When rhombohedral Y2InGaO6 (space group R3, #146) (at 12 GPa) is calculated with LAK, the CBM effective mass is 0.39 m_0.